First-principles data

| Compound | System | Method | Remark | Initial-state Ga 1s binding-energy shift (relative to its element's mean in the defect-free film) [eV] | Initial-state Ga 1s binding-energy shift (relative to the same atom without the defect) [eV] |
|---|---|---|---|---|---|
| InGaZnO4 (amorphous, quench rate = 270 K/ps) | Ga atom (bonded to 5 O; 3.68 Å from the defect) at interstitial H (charge +1; as a hydroxyl; nearest metals Zn at 2.3 Å, In at 2.6 Å, Ga at 2.6 Å, Zn at 2.7 Å and In at 3.0 Å) | r²SCAN | not checked against measurements; a learned potential made the glass; without the cell's charged background, about 0.2 eV higher per unit of positive charge; with the core hole its sign may differ | -0.18 | -0.07 |